DFT results

Task: estimate the r2SCAN meta-GGA result for Al2Pt (space group Fm-3m) (C1 structure, uniaxially strained normal to (100) with the lateral cell frozen).
Answer: longitudinal elastic constant C_L in the small-strain limit 191 GPa